## LaY2IrO7 (space group Cmcm)
SevenNet-0 (machine-learned potential) results
remark: doubtful: the cell and its end members may not have kept one structure
E_mix (ref. La3IrO7 and Y3IrO7, both Cmcm): -22.89 meV per atom

## La2YIrO7 (space group Ama2)
SevenNet-0 (machine-learned potential) results
remark: doubtful: the cell and its end members may not have kept one structure
E_mix (ref. La3IrO7 and Y3IrO7, both Cmcm): -8.063 meV per atom

## LaY5Ir2O14 (space group C2/m)
PBEsol results
remark: doubtful: the cell and its end members may not have kept one structure
E_mix (ref. La3IrO7 and Y3IrO7, both Cmcm): -14.81 meV per atom